DFT results

[DFT-LDA] BiCd2PO6 [Cmc2_1]: electron band mass = 1.01 m₀
[optB88-vdW] C10H20MgO12 [P-1], at 1 GPa: electron band mass = 2.02 m₀
[r2SCAN meta-GGA] CdAg2Br2I2 [P1]: electron band mass = 0.28 m₀
[DFT (PBEsol)] YLaO3 [R-3], (11-20)-plane biaxial strain: +1.5%, cell clamped out of plane: electron band mass = 0.55 m₀
[r2SCAN meta-GGA] ZnMg2PbTe4 [Pmm2]: electron band mass = 0.52 m₀
[r2SCAN meta-GGA] VInO4 [I4_1/a], shear strain of +3% between the [100] and [001] directions: electron band mass = 1.16 m₀
[DFT-LDA] In2Se5 [Cc]: electron band mass = 0.25 m₀
[HSE06+D3] ordered Al0.5Ga0.5Te [Cm] (remark: doubtful): electron band mass = 0.28 m₀
[mBJ] GaZnAgS3 [Cm], under biaxial strain of +2% in the (001) plane: electron band mass = 0.28 m₀
[r2SCAN meta-GGA] 15R-SiC, +0.8% [1-100] uniaxial strain: electron band mass = 0.35 m₀; vs expt.: unstrained SiC (15R, R3m): electron mass = 1 m_e
[TASK] AuLiRb2H6 [I4/mmm], -1% [100] uniaxial strain (remark: doubtful): electron band mass = 1.29 m₀
[r2SCAN+rVV10] orthorhombic PbCsBr3, under biaxial strain of -1.5% in the (010) plane: electron band mass = 0.70 m₀